Computed values

[transition-state theory on RPBE with PBEsol's prefactor] a single Ru adatom on Cu(111) with Mn in a quarter of its top layer (remark: not checked against measurements; the program warned about an electronic state; functionals disagree on its spin; the added element's arrangement is assumed): Γ_hop per path in the easiest direction at 25 °C = 1.2e+09 s⁻¹, Γ_hop per path in the easiest direction at 100 °C = 5.2e+09 s⁻¹, Γ_hop per path in the easiest direction at 250 °C = 2.8e+10 s⁻¹, Γ_hop per path in the easiest direction at 400 °C = 7.1e+10 s⁻¹